Simulation summary

At the r2SCAN+rVV10 level, Hg2CdSe2S [Imm2] shows a cell volume per atom of 27.6 A^3/atom.
According to r2SCAN+rVV10, CdSiN2 [Pna21] has a total magnetic moment per atom of 0.00 μB per atom.
According to r2SCAN with independent particles and r2SCAN+rVV10's gap, orthorhombic Ca2Ge (gap: own, wavelength: 589, thickness: 500) has a spread in the absorption edge across light polarizations of 0.49 eV, an absorption coefficient at 589 nm of 56.76 per μm, a theoretical maximum solar cell efficiency for a film 500 nm thick of 12.5 % and an IPA optical dielectric constant of 13.48.
According to AMSET without the carriers' screening of phonons (r2SCAN's bands fitted to HSE06's, with spin-orbit coupling), Rb2SiAs2 [Ibam] has a μh (AMSET, 600 K) of 3 cm2/V·s, a p-type PF_max (AMSET, 600 K) of 3.2 μW/(cm K²), a Seebeck coefficient calculated with AMSET at 600 K and a hole concentration of 10¹⁹ cm⁻³ of 420 uV/K, a ZT_max (p-type, T = 600 K, κph assumed) of 0.15, a hole mobility μh at 600 K along the second-highest-mobility axis (AMSET) of 1 cm2/V·s and a Fröhlich scattering rate for holes in the pristine material at 600 K of 478.0 per ps.
According to r2SCAN, the (010) face of Sc5Al3 [C2/m] has an E_surf of 1.36 J m⁻².
At the r2SCAN+DMFT at 600 K with a fixed double counting level, Fe2Co3Ge [P-3m1] (double counting: fixed, bands: r2scan, kelvin: 600) shows a change in resistivity ρ on lowering the assumed scattering rate from Γ to Γ/10 of 7 %, a DMFT power factor in the paramagnetic state at 600 K of 3.2 μW/(cm K²) and an electronic contribution to the thermal conductivity of the paramagnetic phase at 600 K (DMFT) of 9.6 W/mK.
At the Boltzmann equation in r2SCAN level, ZrSnO4 [P2/c] (temperature: 300) shows an average lattice thermal conductivity at 300 K from the Boltzmann transport equation with r2SCAN of 12.71 W/mK, a minimum principal component of κph(300 K) from the BTE at the r²SCAN level of 10.44 W/mK, a lattice thermal conductivity anisotropy ratio κ_max/κ_min at 300 K (BTE, r2SCAN) of 1.39, a mean ratio of phonon line width to phonon frequency at 300 K (DFT-BTE, r2SCAN) of 1.34 % and a Wigner coherence term as a fraction of the total lattice thermal conductivity at 300 K (r2SCAN, Boltzmann transport) of 2.99 %.
At the Boltzmann equation in r2SCAN+U level, Mn3WO6 [R-3] shows a coherence fraction κC/κL at 300 K (r2SCAN+U, BTE) of 32.72 % and a mean relative phonon linewidth at 300 K (r2SCAN+U) of 6.0 %.